tetragonal intermetallic Sc$_{5}$Pd$_{4}$Al (space group P4/mmm)
functional: BEEF-vdW
remark: doubtful: it includes the strain energy of another functional's geometry
enthalpy of formation: -0.78 eV atom⁻¹

full-Heusler TiRu$_{2}$Ge
functional: r2SCAN+SOC
enthalpy of formation: -0.77 eV atom⁻¹

orthorhombic ordered Mo$_{0.5}$W$_{0.5}$Ga$_{2}$SbO$_{8}$ (space group Immm)
functional: r2SCAN
enthalpy of formation: -1.97 eV atom⁻¹

orthorhombic silver gold sulfide Ag$_{3}$AuS$_{2}$ (space group Ibam)
functional: r2SCAN+D3(BJ)-ATM
remark: doubtful: it relaxed to a cell whose proportions differ from the given one's by over 8%
enthalpy of formation: -0.15 eV atom⁻¹

tetragonal intermetallic MoRh$_{3}$Zn$_{2}$ (space group P4/mmm)
functional: LDA
remark: doubtful: it includes the strain energy of another functional's geometry
enthalpy of formation: -0.32 eV atom⁻¹

tetragonal intermetallic CoNi$_{5}$In$_{2}$ (space group I4/mmm)
functional: RPA@PBEsol
remark: doubtful: it includes the strain energy of another functional's geometry
enthalpy of formation: -0.03 eV atom⁻¹

monoclinic ordered In$_{0.6}$Ga$_{0.4}$As$_{0.1}$P$_{0.5}$Sb$_{0.4}$ (space group C2)
functional: PET-OMat-S (machine-learned potential)
enthalpy of formation: -0.17 eV atom⁻¹

monoclinic ordered Li$_{2}$PbSn$_{0.5}$Ge$_{0.5}$S$_{2}$Se$_{2}$ (space group P2)
functional: vdW-DF3-opt1
remark: doubtful: it includes the strain energy of another functional's geometry
enthalpy of formation: -0.84 eV atom⁻¹

tetragonal manganese iron sulfide MnFeS$_{2}$ (space group P$\bar{4}$m2)
functional: rVV10
remark: doubtful
enthalpy of formation: -0.58 eV atom⁻¹

LaRhGa4Si2 (space group P4/mmm)
functional: LDA
enthalpy of formation: -0.55 eV atom⁻¹

orthorhombic ordered Cd$_{0.25}$Hg$_{0.75}$S$_{0.5}$Te$_{0.25}$Se$_{0.25}$ (space group Amm2)
functional: PBEsol
enthalpy of formation: -0.27 eV atom⁻¹

TiWP2 (space group P-3m1)
functional: TM
remark: doubtful: it includes the strain energy of another functional's geometry
enthalpy of formation: -0.82 eV atom⁻¹